First-principles data

We ran r²SCAN+rVV10 on fluorine adatom on bare amorphous HfO2 (0.84/nm² coverage) (remark: one small patch, and a learned potential made the glass) and found that its shortest bond from adsorbate F to surface Hf is 1.91 Å.